{"compound": "melt-quenched amorphous InGaZnO4 (quench rate 270 K/ps)", "system": "O atom (bonded to 3 In and 1 Zn at 2.08 to 2.24 Å), defect-free, quenched sample 2", "method": "HSE06 on r2SCAN geometries", "remark": "such values missed their lab check; a learned potential made the glass", "quadrupole coupling C_Q of ¹⁷O [MHz]": 4.09}
{"compound": "amorphous HfO2 film surface with an areal OH density of 6.7/nm²", "system": "methoxo(methyl)bis(methylcyclopentadienyl)hafnium adsorbed on a full inhibitor layer of (dimethylamino)trimethylsilane (bound by SiMe3(NMe2) + H* → SiC3H9* + C2H7N; 2.5 per nm²), 1.19 nm² cell", "method": "r2SCAN+rVV10", "remark": "not checked against measurements; includes a rearrangement of the surface; one patch of a glass that a learned potential made", "molecular adsorption energy (negative if bound) [eV]": -0.82}
{"compound": "reaction Ti(N(CH3)2)3(NH2)(Cp)* + H* → Ti(N(CH3)2)2(NH2)(Cp)* + HN(CH3)2* on N/Ti-terminated TiN(100)", "method": "harmonic transition-state theory on RPBE//rev-vdW-DF2", "remark": "the saddle is only one stage's, and another may be higher; DFT didn't follow the whole path", "log10 of the forward rate constant in s⁻¹ (200 °C, per site at unit coverages)": 5.0, "log10 of the forward rate constant in s⁻¹ (300 °C, per site at unit coverages)": 6.4, "log10 of the forward rate constant in s⁻¹ (400 °C, per site at unit coverages)": 7.4, "log10 of the backward rate constant in s⁻¹ (300 °C, per site at unit coverages)": -8.1}
{"compound": "the transition state in the aqueous cleavage of the Hf-N bond of Hf(OH)3-NH2 (a cluster model of the oxidised surface of a nitride of Hf) by OH⁻", "system": "3 further explicit waters, etchant at 1 mol/L, hydrolysis; at this point: Hf-N breaks", "method": "B3LYP-D4/C-PCM", "Hf-N distance (bond to the leaving group) [Å]": 3.074, "magnitude of the imaginary frequency [cm-1]": 98}
{"compound": "beta-SiC", "system": "substitutional tantalum on the carbon site, charge +1, Ta relaxed off the site, no free-carrier scattering, 1e20 defects/cm³", "method": "PBEsol (partly with r2SCAN force constants) + T-matrix and Boltzmann transport", "remark": "the same calculation in r2SCAN missed its lab check on dopants that give free carriers; the defect's scattering is probably a little low; may not be converged in the phonon mesh; from a small supercell, whose images affect the defect strongly", "lattice thermal conductivity at 300 K (with only the defect's force-constant change) [W/(m K)]": 207}
{"compound": "β-Ga2O3 (C2/m) with Si on 8.33% of the Ga sites (3.2×10²¹ cm⁻³)", "system": "periodic array of neutral dopants, site beside 4 O, at the undoped r2SCAN lattice, no spin-orbit coupling", "method": "LAK on r2SCAN geometries", "remark": "the same calculation in HSE06 missed its lab check", "Fermi level above the valence band edge [eV]": 5.047, "rise of the absorption edge [eV]": 1.814, "optical effective mass of the electrons [m_e]": 0.598, "unscreened plasma energy [eV]": 2.70}
{"compound": "B solute at the Σ9(221)[1-10] STGB in bcc Mo", "system": "one solute atom per 0.89 nm²", "method": "RPBE", "remark": "only its sign in r2SCAN was checked against measurements", "Rice-Wang change in the work of separation per solute atom (negative if embrittling) (solute at its most stable site on either fracture surface) [eV]": 0.57}
{"compound": "N dangling bond bonded to two Si and one Ga, close to the interface of Si3N4 on polar GaN faces", "system": "1.1 Å into the amorphous Si3N4 from interface 1, the Ga face, (0001), of GaN against Si3N4, total charge 0, reaction: N• + H2 → N-H + H", "method": "HISS", "remark": "one path at one site in one model; the released atom ends up bonded, not free; an end point may not be fully relaxed; more than one step, with one saddle converged; not checked against measurements", "energy of the transition state relative to the neutral dangling bond alone and H2 in the gas [eV]": 2.02}
{"compound": "Ge", "system": "complex formed by a lattice vacancy and a gallium substitutional, net spin 0 μB at charge -1 and 1 μB at charge -2", "method": "hybrid DFT (HSE06)", "remark": "the spin is unsure; depends on the cell's size; such energies were too low in their lab check", "vertical emission energy if radiative (electron capture at charge -1) [eV]": 0.37, "vertical photoionization energy (electron release from charge -2) [eV]": 0.45, "vertical emission energy if radiative (hole capture at charge -2) [eV]": 0.34, "vertical photoionization energy (hole release from charge -1) [eV]": 0.42}
{"compound": "clean Si(001)-2×1", "system": "band of the scissor of NH2 bonded to Si (one mode per cell) at the reacting site after the step NH3(g) → NH2* + H* (at the two atoms of one dimer (bare Si and bare Si)), 2.4 nm² cell", "method": "r2SCAN+rVV10", "remark": "the product may have lower forms", "harmonic wavenumber [cm-1]": 1554, "harmonic wavenumber with D in place of H [cm-1]": 1162}
{"compound": "Cu2O(100) with 5.6 bridging OH per nm² (a model of copper's native oxide)", "system": "reaction O-H* + AlMe2(OiPr) → O-AlMe2* + iPrOH (AlMe2(OiPr) = isopropoxodimethylaluminium), 1.43 nm² cell", "method": "optB88-vdW//r2SCAN+rVV10", "remark": "r2SCAN+rVV10 missed its lab check on barriers", "transition-state energy (relative to the separated reactants) [eV]": -1.20}
{"compound": "NiCp(NO) adsorbed on Si-terminated NiSi2(111)", "method": "detailed balance with unit sticking on r2SCAN+rVV10//rev-vdW-DF2", "remark": "the same calculation in rev-vdW-DF2 missed its lab check on binding energies", "log10 of the desorption rate constant in s⁻¹ (200 °C)": -1.8, "log10 of the desorption rate constant in s⁻¹ (300 °C)": 1.5, "log10 of the desorption rate constant in s⁻¹ (400 °C)": 3.8}
{"compound": "amorphous Si40C44H60 (SiC:H, [H] = 42 at.%)", "system": "one CO molecule", "method": "PBE0-D3(BJ) on r2SCAN+rVV10 geometries", "remark": "not checked against measurements; the glass is a bond-switching model; for the intact gas, which may also react with the glass; in some cells a lower path may be missing", "barrier to permeation (highest point of the easiest path through the glass, relative to the free gas, median over 5 cells) [eV]": 1.65, "barrier to diffusion (highest point of the easiest path through the glass, relative to the lowest site, median over 5 cells) [eV]": 1.52}
{"compound": "gaseous MgH(tBu)", "system": "name: (tert-butyl)hydridomagnesium", "method": "ωB97M-V//ωB97X-D3(BJ)", "remark": "not checked against measurements", "vertical ionization energy [eV]": 7.94, "adiabatic ionization energy [eV]": 7.24, "adiabatic electron affinity [eV]": 0.15, "anion vertical detachment energy [eV]": 0.62}
{"compound": "adsorbed cyclo[C(CH(CH3)2)CH2CH2CH(CH3)CH2CH2] on the Ru(0001) surface", "method": "rev-vdW-DF2", "remark": "this method missed its lab check; some starts fell apart, so it may be short-lived", "formation energy (against CH4(g) and H2(g)) [eV]": 5.92}
{"compound": "dissociative electron capture by gaseous Si(SiH3)F3 to form the SiF3⁻ anion and neutral SiH3", "method": "B2GP-PLYP-D3(BJ)//ωB97X-D3(BJ)", "remark": "not checked against measurements", "thermochemical threshold energy at 0 K [eV]": 1.19}
{"compound": "interstitial O in a non-crystalline In-Ga-Zn mixed oxide (In:Ga:Zn = 1:3:2 by moles of metal)", "system": "at a site where it rests at charge 0 as a peroxide ion, with O bonded to Ga at 1.88 Å, Zn at 2.08 Å, and O bonded to Ga at 1.84 Å", "method": "hybrid DFT (HSE06)", "remark": "a learned potential made the glass; not checked against measurements, and a related check on crystals missed; a single hole may be bound too weakly; one site in one model", "effective correlation energy U [eV]": -0.47}
{"compound": "aqueous hydrolysis of Si(CH3)3-OCH2CH3 at the Si–O linkage", "system": "3 further explicit waters, in pure water, direct path with no adduct", "method": "DLPNO-CCSD(T)/CBS//B3LYP-D4 plus ωB97M-V/SMD solvation", "remark": "this method missed its lab check", "Gibbs energy of the reactant complex relative to the separated reactants (25 °C) [kJ/mol]": 22.1, "Gibbs energy of the transition state relative to the separated reactants (Si-O forms, Si-O breaks and 4 H transfers, 25 °C) [kJ/mol]": 160.0, "Gibbs energy of the product complex relative to the separated reactants (25 °C) [kJ/mol]": 17.0}
{"compound": "amorphous TiO2 film surface with an areal OH density of 4.1/nm²", "system": "reaction HfCp(OMe)3 → Hf(C5H5)(OMe)2* + OMe* (HfCp(OMe)3 = (cyclopentadienyl)trimethoxohafnium), 1.46 nm² cell, gas at 10 Pa", "method": "transition-state theory on HSE06-D3(BJ)//r2SCAN+rVV10", "remark": "r2SCAN+rVV10 missed its lab check on sticking probabilities; one patch of a glass that a learned potential made; the saddle may be that of another motion; with estimated vibrations", "log10 of the rate constant of the reaction from the adsorbed state in s⁻¹ (250 °C)": 7.8}
{"compound": "gas-phase reaction Zr(vinyl)Cl3 → ZrHCl3 + C2H2", "method": "r2SCAN-D4//PBE0-D3(BJ)", "remark": "not checked against measurements", "reaction enthalpy at 298 K [kJ/mol]": 212.3}
{"compound": "calcium- and silicon-codoped wurtzite AlN, with 16.7% and 16.7% of cation sites occupied, respectively", "system": "(0001) film at -3% biaxial strain, one quasi-random Al32Ca8Si8N48 cell", "method": "r2SCAN+rVV10", "remark": "not checked against measurements", "lattice constant a [Å]": 3.085, "lattice constant c [Å]": 5.179}
{"compound": "interstitial O in a non-crystalline In-Ga-Zn mixed oxide (In:Ga:Zn = 2:1:1 by moles of metal)", "system": "charge -1, with O bonded to Ga at 1.87 Å, Zn at 2.00 Å, Zn at 2.04 Å, In at 2.18 Å", "method": "DFT (r2SCAN)", "remark": "a learned potential made the glass", "Bader charge of that O [e]": -1.29}
{"compound": "freestanding (011)-oriented ZrO2 thin film 12 cation layers thick, cut from the ferroelectric orthorhombic Pca2_1 phase", "system": "polar axis c, with 3 H2O taken up on each face and 1 × (H⁺ taken off on the positive face and H⁺ added on the negative face) per 38 Å² cell", "method": "one-shot HSE06 on r2SCAN+rVV10 orbitals and geometries", "remark": "not checked against measurements; sensitive to the arrangement of H; the k-mesh can miss a band edge", "ionisation energy (polarization's positive face) [eV]": 7.26, "ionisation energy (polarization's negative face) [eV]": 6.76, "electron affinity (polarization's positive face) [eV]": 1.73, "electron affinity (polarization's negative face) [eV]": 1.23, "theoretical band gap (counting any surface states) [eV]": 5.53}
{"compound": "gas-phase electron-impact ion-pair formation e⁻ + (TaCl5)2 → TaCl5⁺ + TaCl5⁻ + e⁻", "method": "ωB97M-V//ωB97X-D3(BJ)", "remark": "not checked against measurements", "thermochemical threshold energy at 0 K [eV]": 8.31}